compound	case	method	remark	result
SiBr adsorbed on the Si-terminated Mo3Si(110) surface precovered with 17.7 Si atoms/nm²	surface cell area 1.35 nm²	rev-vdW-DF2	this method missed its lab check on clean surfaces; the surface itself rearranges; the search may have missed a lower arrangement of the layer	formation energy referenced to gas-phase SiH4, HBr and H2 -1.52 eV; shift in adsorption energy vs. the clean surface (positive if weaker) 0.05 eV
Ir(100) with adsorbed Ir(CH2CHCH2)	-	optB88-vdW//rev-vdW-DF2	the same calculation in rev-vdW-DF2 missed its lab check	formation energy referenced to solid Ir and gas-phase CH4 and H2 2.05 eV
adsorbed CH2C(O)CHCCH on IrAl(110) (mixed Al/Ir termination, Al precoverage 11.7 nm⁻²)	surface cell area 1.02 nm²	optB88-vdW//rev-vdW-DF2	the same calculation in rev-vdW-DF2 missed its lab check on clean surfaces; the surface itself rearranges	formation energy referenced to gas-phase CH4, H2O and H2 3.88 eV; shift in adsorption energy vs. the clean surface (positive if weaker) -1.23 eV
Sn on Ga's site near the interface of amorphous SiO2 on amorphous InGaZnO4 (model 2)	2.5 Å into the amorphous InGaZnO4 from interface 1, at a site bonded to 4 O, Fermi level at the VBM of amorphous InGaZnO4, against grey Sn and α-Ga	DFT-r2SCAN	one site in one model; includes a wider rearrangement of the stack; not checked against measurements	formation energy (q = +1) -0.65 eV
adsorbed HCO on the rhodium (111) surface already bearing 1.9 methylcyclopentadienyl groups per square nanometer	surface cell area 1.57 nm²	r2SCAN+rVV10//rev-vdW-DF2	the same calculation in rev-vdW-DF2 missed its lab check on clean surfaces; the slab's lower magnetic state isn't used	formation energy referenced to gas-phase CH4, H2O and H2 1.25 eV
O interstitial near the amorphous ZrO2/amorphous SiO2 interface	distance to interface 1 = 0.8 Å, in a-ZrO2, CN(O) = 2 at q = +2, CN(Zr) = 3 at q = -2, EF - E_VBM(a-ZrO2) = 0, μ referenced to O2 molecules	DFT-HSE06	one site in one model; its depth differs with its charge; not checked against measurements	formation energy (q = +1) -0.05 eV
CCOH adsorbed on Al/Ru-terminated RuAl(110)	-	RPBE//rev-vdW-DF2	the same calculation in rev-vdW-DF2 missed its lab check	formation energy referenced to gas-phase CH4, H2O and H2 3.74 eV
AlClI3 adsorbed on the Al/Cu-terminated (101) surface of θ-CuAl2	-	RPBE//rev-vdW-DF2	the same calculation in rev-vdW-DF2 missed its lab check; some starts fell apart, so it may be short-lived	formation energy w.r.t. Al(s) + HCl(g) + HI(g) + H2(g) -4.20 eV
atomic Ru adsorbed on Ru/Si-terminated CsCl-type RuSi(110) precovered with 4.1 F per nm²	surface cell area 0.97 nm²	optB88-vdW//rev-vdW-DF2	the same calculation in rev-vdW-DF2 missed its lab check on clean surfaces; the surface itself rearranges	formation energy against Ru(s) 1.46 eV; shift in adsorption energy vs. the clean surface (positive if weaker) -0.31 eV
near-interface C interstitial in nitrided SiO2/4H-SiC on the polar faces	0.6 Å into the amorphous SiO2 from interface 2, the C face, (000-1), of 4H-SiC against nitrided SiO2, bonded to 1 N + 1 O + 1 Si at charge +2, bonded to 1 N + 1 O + 2 Si at charge -2, Fermi level at the VBM of 4H-SiC, against graphite	HISS	one site in one model; its depth differs with its charge; not checked against measurements	formation energy (q = +1) 2.91 eV
CNH2 adsorbed on the Al-terminated NiAl(100) surface	-	optB88-vdW//rev-vdW-DF2	the same calculation in rev-vdW-DF2 missed its lab check	formation energy referenced to gas-phase CH4, NH3 and H2 1.32 eV
As vacancy in the interfacial region between Al2O3 and the In-terminated InAs(001) substrate	2.0 Å into the InAs from interface 1, the upper cation-terminated (001) face of InAs against Al2O3, at a site bonded to 4 In, Fermi level at the VBM of InAs, against grey As	DFT-r2SCAN	one site in one model; includes a wider rearrangement of the stack; the defect moves or rebonds away from this site; not converged with the cell's size; not checked against measurements	formation energy (q = +2) 1.12 eV
an O vacancy near the interface of Al2SiO5 on GaN(0001)	3.3 Å into the amorphous Al2SiO5 from interface 1, the Ga face, (0001), of GaN against Al2SiO5, at a site bonded to 2 Al + 1 Si, Fermi level at the VBM of GaN, against O2 molecules	DFT-HSE06	one site in one model; not checked against measurements	formation energy (q = +1) 4.48 eV; formation energy (q = 0) 6.20 eV
adsorbed atomic H on Co/Si-terminated, (100)-oriented CoSi predosed with I to a coverage of 5.1 × 10¹⁴ atoms/cm²	surface cell area 1.17 nm²	rev-vdW-DF2	this method missed its lab check on clean surfaces; the search may have missed a lower arrangement of the layer	formation energy referenced to gas-phase H2 -0.16 eV; shift in adsorption energy vs. the clean surface (positive if weaker) 0.06 eV
nitrogen atom adsorbed on Al/Co-terminated CoAl (110) with Al precoverage of 14.3 per nm²	surface cell area 0.91 nm²	rev-vdW-DF2	this method missed its lab check on clean surfaces; the surface itself rearranges	reaction energy of formation from gaseous NH3 and gaseous H2 -0.93 eV; shift in adsorption energy vs. the clean surface (positive if weaker) -0.98 eV
self-adatom on Ru(10-15) precovered with 13.3 O atoms nm⁻²	surface cell area 1.35 nm²	r2SCAN+rVV10//rev-vdW-DF2	the same calculation in rev-vdW-DF2 missed its lab check on clean surfaces; the layer rearranges into a higher form than its reference, and a lower one may exist; the search may have missed a lower arrangement of the layer	formation energy against Ru(s) 0.79 eV; shift in adsorption energy vs. the clean surface (positive if weaker) 0.37 eV